Calculated properties

According to PBE0-D3(BJ), the gas-phase reaction Ge(OH) → Ge + OH has a Ge-O distance to the leaving ligand in the reactant of 1.783 Å, a total Wiberg-Mayer bond order to the leaving ligand of 1.06, a relaxed force constant of the bond that breaks of 363 N/m, a Bader charge on the leaving ligand in the reactant of -0.63 e and an electronic dissociation energy to unrelaxed fragments of 415 kJ/mol.
According to PBEsol, the band of the Ge-H stretch of GeH2 bonded to two Si (the higher in wavenumber of 2 such; one mode per cell) at the reacting site before the step Cl* + H* → HCl(g) (with one atom from each of two neighbouring top atoms that aren't dimerised (GeH-Cl and GeH-H); each site atom also has an outer H) on otherwise H-covered Si(001)-2×1 (2.4 nm² cell) has a mean length of the stretching bonds of 1.537 Å.
At the ωB97M-V//ωB97X-D3(BJ) level, the gas-phase dissociative electron attachment e⁻ + SiMe2F → SiMe2 + F⁻ (remark: not checked against measurements) shows a thermochemical threshold energy at 0 K of 2.04 eV.
According to transition-state theory on r2SCAN+rVV10, the reaction HfCl4 → HfCl3* + Cl* (dissociative adsorption) on bare Ir(111) (1.02 nm² cell) (remark: this method missed its lab check on barriers; the saddle may be that of another motion) has a log10 of the rate constant of crossing the barrier in s⁻¹ (from the adsorbed state, 100 °C) of 6.5, a log10 of the rate constant of crossing the barrier in s⁻¹ (from the adsorbed state, 200 °C) of 7.9, a log10 of the rate constant of crossing the barrier in s⁻¹ (from the adsorbed state, 300 °C) of 8.8 and a log10 of the rate constant of crossing the barrier in s⁻¹ (from the adsorbed state, 400 °C) of 9.4.
According to r2SCAN ΔSCF on r2SCAN+rVV10 geometries, an O atom (bonded to C) of intact adsorbed CO on clean NiSi(010) surface (indexed in Pnma with b as the shortest axis) (adsorbed at an areal density of 0.89/nm²) (remark: its lab check passed, but had no case like this; the thin slab distorts; the surface is metastable, as it has a lower form) has a core-level O 1s binding energy (from the Fermi level, calibrated to one measured line) of 532.78 eV.
According to r2SCAN ΔSCF on r2SCAN+rVV10 geometries, a C atom (in a molecule with no bond to the surface; bonded to 3 H and S) of intact adsorbed MeSO3H on α-cristobalite SiO2(101) slab with single (Q3) silanols at a coverage of 4.9 nm⁻² (adsorbed at an areal density of 0.61/nm²) (remark: not checked against measurements) has a core-level C 1s binding-energy shift (relative to C bonded to 3 H and S in gaseous MeSO3H) of -0.85 eV, an initial-state part of the C 1s shift (relative to C bonded to 3 H and S in gaseous MeSO3H) of -0.04 eV and a final-state (screening) part of the C 1s shift (relative to C bonded to 3 H and S in gaseous MeSO3H) of -0.81 eV.
According to HSE06 on r2SCAN geometries, an In atom (with a share of the trapped electrons; neighbours O at 2.10, 2.12 and 2.15 Å; nearest metal Zn at 2.91 Å; 3.0 Å from the defect) at interstitial H (charge -1; as a hydroxyl; nearest metals In at 2.5 Å, In at 2.6 Å, Zn at 2.6 Å, Zn at 2.7 Å and In at 2.9 Å) in amorphous In-Ga-Zn oxide (In:Ga:Zn = 5:1:6) (remark: such values missed their lab check, which had only other elements; a learned potential made the glass; it may ionize in a larger cell; metals trap two of the electrons, and in HSE06 such forms are almost never as stable as charge +1; includes a lasting rearrangement of the glass) has a quadrupole coupling C_Q of ¹¹⁵In of 324 MHz and a field-gradient asymmetry η of 0.33.
At the TASK on r2SCAN geometries level, InGaZnO4 (R3m) with Ti on 25% of the Zn sites (3.1×10²¹ cm⁻³) (crystal with Ga and Zn in separate layers, periodic array of neutral dopants, at the undoped r2SCAN lattice, no spin-orbit coupling) (remark: not checked against measurements; dopant states pin the Fermi level, so the carrier count is an estimate; the valence band edge is ill-defined) shows a shift on doping of the lowest level into which the valence band edge splits (majority spin) of -0.977 eV, a spectral weight of the lowest level into which the valence band edge splits (majority spin) of 11 %, a shift on doping of the second-lowest level into which the valence band edge splits (majority spin) of -0.451 eV, a spectral weight of the second-lowest level into which the valence band edge splits (majority spin) of 46 %, a shift on doping of the third-lowest level into which the valence band edge splits (majority spin) of 5.894 eV and a spectral weight of the third-lowest level into which the valence band edge splits (majority spin) of 20 %.
According to HSE06, Si-site P (PSi) in orthorhombic Si2N2O (space group No. 36) (charge 0, spin 1/2, about C1 symmetry, nucleus: Si with 1 O at 1.65 Å and 3 N at 1.72 to 1.73 Å, 3.02 Å from the atom with the most spin) (remark: this charge is never the stable one) has a net spin on the atom (in its Voronoi cell) of 0.005 electrons, a net s spin on the atom (in its PAW sphere) of -0.001 electrons, a net p spin on the atom (in its PAW sphere) of 0.001 electrons and a net d spin on the atom (in its PAW sphere) of 0.002 electrons.
At the r2SCAN-D4/SMD//B3LYP-D4 level, the aqueous cleavage of the Si-O bond of SiF2-O in the ring SiF2O(SiH2O)4 (a cluster model of SiO2) by HF2⁻ (3 further explicit waters, etchant at 1 mol/L, associative path) (remark: this method missed its lab check) shows a Gibbs energy barrier at 25 °C (largest rise from the reactants or any minimum reached first) of 23.3 kJ/mol and a log10 of the Eyring rate per bond in s⁻¹ (25 °C, 1 mol/L of etchant) of 8.7.
At the HSE06 level, Sn-site In (InSn) in rutile SnO2 (most stable configuration of each charge state) (remark: not checked against measurements) shows a relaxation volume (charge 0) of 5.7 Å³.
According to HSE06-D3(BJ)//r2SCAN+rVV10, the reaction Mg* + Hhfac(g) → Mg(hfac)* + H* (on O) at a top Mg atom (originally bonded to 5 O) on bare MgO(100) (1.41 nm² cell) (remark: not checked against measurements) has a reaction energy of the ligand's uptake of -2.11 eV.
At the rev-vdW-DF2 level, iPrOH adsorbed on bare NiAl(110) (molecularly adsorbed at 1.08 per nm²) (remark: the same calculation in r2SCAN+rVV10 missed its lab check) shows an adsorption energy (negative if bound) of -0.84 eV.
According to r2SCAN, beryllium-doped wurtzite ZnO (8.33% of cation sites) ((0001)-oriented film at -2% biaxial strain, single Zn44Be4O48 special quasirandom structure, monodomain) (remark: the same calculation in r2SCAN+rVV10 missed its lab check) has a piezoelectric constant d33,f of a clamped film (along its normal) of 3.60 pm/V.
According to scalar-relativistic LDA, an isolated pair of neutral Ba atoms (lowest electronic state found, spin-unrestricted) (remark: unlike r2SCAN's) has a net number of unpaired spins (1.4 Å apart) of 4, a net number of unpaired spins (1.5 Å apart) of 2 and a net number of unpaired spins (1.6 Å apart) of 2.
According to PBEsol (partly with r2SCAN force constants) + T-matrix and Boltzmann transport, an Er substitutional on C in 4H-silicon carbide (4H structure, erbium shifted off the quasicubic carbon site to an interstitial-like position next to the vacancy, 1×10²⁰ defects per cm³ in the +3 charge state, ignoring scattering by free carriers) (remark: the same calculation in r2SCAN missed its lab check on dopants that give free carriers; the defect's scattering is probably a little low; from a small supercell, whose images affect the defect strongly; sensitive to a small gap between the defect's levels) has a mean phonon-defect scattering rate (2 THz) of 17 ns⁻¹, a mean phonon-defect scattering rate (3 THz) of 230 ns⁻¹, a mean phonon-defect scattering rate (4 THz) of 280 ns⁻¹, a mean phonon-defect scattering rate (6 THz) of 130 ns⁻¹, a mean phonon-defect scattering rate (8 THz) of 240 ns⁻¹ and a mean phonon-defect scattering rate (12 THz) of 240 ns⁻¹.
According to HSE06 (relaxed in HSE06), the F_O defect in amorphous InGaZnO4 with a low mass density of 4.75 g cm⁻³ (O site originally coordinated by three Zn (1.95, 2.00, 2.05 Å) and one In (2.06 Å), EF at the CBM, referenced to ½F2 and ½O2) (remark: a learned potential made the glass; not checked against measurements; one site in one model) has a formation energy (charge +1) of -1.05 eV and a formation energy (charge -1) of 0.65 eV.
At the LAK on r2SCAN geometries level, an O atom (bonded to 2 In, 1 Ga and 1 Zn; 3.35 Å from the defect) at interstitial H (charge -1; as a hydroxyl; nearest metals Zn at 2.6 Å, Ga at 2.6 Å, Ga at 2.7 Å, In at 3.3 Å and In at 3.3 Å) in amorphous indium gallium zinc oxide with an atomic ratio of In:Ga:Zn = 1:3:2 (remark: such values missed their lab check; a learned potential made the glass; metals trap two of the electrons, and in HSE06 such forms are almost never as stable as charge +1) shows a quadrupole coupling C_Q of ¹⁷O of 3.88 MHz.
At the CCSD(T)//ωB97X-D3(BJ) level, gaseous Os(OH) (name: hydroxoosmium) (remark: not checked against measurements; includes a large, rough spin-orbit shift) shows a vertical ionization energy of 8.44 eV.
According to r2SCAN, an O atom (neighbours Zn at 1.93 Å (which has 4 O), Zn at 2.00 Å (4 O), In at 2.10 Å (5 O), Zn at 2.16 Å (5 O); 2.53 Å from the defect) at an O vacancy (charge +2; the missing O was bonded to 3 In and 2 Zn; nearest metals In at 2.5 Å, In at 2.5 Å, Zn at 2.5 Å, In at 2.6 Å and Zn at 2.7 Å) in amorphous InZnO_x (In/Zn = 1/5) (remark: such values missed their lab check; a learned potential made the glass) has a quadrupole coupling C_Q of ¹⁷O of 2.91 MHz and a field-gradient asymmetry η of 0.45.
According to r2SCAN, tetragonal Hf0.5Zr0.5O2:Si (P42/nmc, Si at 6.25% of cations) (εxx = εyy = -2% referred to the polar phase's (111) plane, this phase's own lowest-energy orientation, one SQS realization, Hf15Zr15Si2O64) (remark: not checked against measurements; the tetragonal cell is distorted, and is tetragonal only on average) has a shortest edge of the pseudocubic cell of 5.061 Å, a middle edge of the pseudocubic cell of 5.105 Å and a longest edge of the pseudocubic cell of 5.240 Å.
At the PBE0-D3(BJ) level, gaseous MnCp(CO)2(PH3) shows a dipole moment of 3.38 D, a HOMO energy of -6.19 eV, a computed HOMO-LUMO gap of 5.61 eV, a zero-point energy of 345.7 kJ/mol, a standard entropy at 298 K of 445 J/(mol K) and a harmonic wavenumber of the strongest infrared band of 2022 cm-1.
According to RPBE//rev-vdW-DF2, the reaction MoO2Cl2* + B* → MoO2Cl* + BCl* on Mo(111) (remark: this method puts whole depositions too far uphill) has a reaction energy (each species adsorbed separately) of 0.01 eV.
According to rev-vdW-DF2, SiH4 adsorbed on bare TiN(111), ending in Ti (coverage 1.08 per nm², reacted: split into SiH2 (on Ti) and 2 × H (on Ti), 2 Si-H bonds opened) (remark: the same calculation in r2SCAN+rVV10 missed its lab check; may include a change of the slab's magnetic state) has a reactive adsorption energy from the gas (negative if exothermic) of -4.59 eV.